First-principles data

| crystal | case | method | remark | defect level above the InAs VBM for a change of charge from +3 to +4 with atoms frozen in the initial-state geometry [eV] | reorganization energy in the final charge state, q = +3 → +4 [eV] | mass-weighted atomic displacement on charge capture or emission, ΔQ (+4/+3) [amu^½ Å] |
|---|---|---|---|---|---|---|
| indium on the arsenic site near the HfO<sub>2</sub>/indium-terminated InAs(001) interface | 1.1 Å into the InAs from interface 2, the lower cation-terminated (001) face of InAs against HfO2, at a site bonded to 4 In | HSE | one site in one model; one charge is only metastable; includes a wider rearrangement of the stack; not converged with the cell's size; this method missed its lab check; includes rebonding | -0.37 | 1.20 | 10.8 |